Simulation summary

Calculations on Zr on Si's site near the interface of orthorhombic Hf0.5Zr0.5O2(100) on amorphous SiO2 (2.0 Å into the amorphous SiO2 from interface 1, at a site bonded to 4 O) with DFT (r2SCAN) (remark: one site in one model; shallow levels aren't counted) yield a stable charge across the gap of orthorhombic Hf0.5Zr0.5O2 of 0.00 e.